First-principles data

compound  space group  system  theory  remark  result
amorphous multicomponent oxide with In, Ga and Zn cations in a mole ratio of 2:1:3  -  O atom (bonded to 2 Ga and 1 Zn; 3.14 Å from the defect) at interstitial H (charge +1; as a hydroxyl; nearest metals Zn at 2.3 Å, In at 2.3 Å, Zn at 2.4 Å, Ga at 2.7 Å and Zn at 3.0 Å)  r2SCAN  not checked against measurements; a learned potential made the glass; without the cell's charged background, about 0.2 eV higher per unit of positive charge; with the core hole its sign may differ  initial-state ΔBE(O 1s) vs. the O mean in the defect-free film 0.52 eV; defect-induced initial-state shift in the O 1s binding energy of the same atom 0.12 eV
ZnSe  F-43m  30° Shockley partial dislocation, Burgers vector 1/6⟨112⟩, line along ⟨110⟩, glide plane (111), core structure: glide set, unreconstructed, dipole array with cores 19 Å apart  r2SCAN  not checked against measurements  lower end of the bond-angle range at the Zn core 94 deg; maximum bond angle at the Zn core 125 deg; minimum relative change in atomic Voronoi volume at the Zn core, relative to bulk -2.3 %; maximum change in atomic Voronoi volume relative to bulk at the Zn core 14.6 %
one Cl atom replacing one O atom in amorphous In-Ga-Zn oxide (In:Ga:Zn atomic ratio 1:1:2)  -  4-fold O site, pre-defect distances 1.97/2.07 Å to Zn and 2.13/2.29 Å to In  HISS  a learned potential made the glass; not checked against measurements; one site in one model; includes a lasting rearrangement of the glass  E_CBM - E(+1/−1) -0.98 eV
the gas-phase dissociation TiCp(NH2) → Ti(NH2) + Cp  -  -  r2SCAN-D4//ωB97X-D3(BJ)  not checked against measurements  0 K bond dissociation energy 4.24 eV